Computed values

zinc-blende CdTe, Pb substitutional on Cd, defect charge of +2 / r2SCAN (remark: such values missed their lab check, which had only other elements) / initial-state E_B(defective) − E_B(pristine) for Te 3d, averaged over 4 atoms 2.9 Å from the defect center: 1.14 eV / initial-state E_B(defective) − E_B(pristine) for Cd 3d, averaged over 11 atoms 4.7 Å from the defect center: 0.56 eV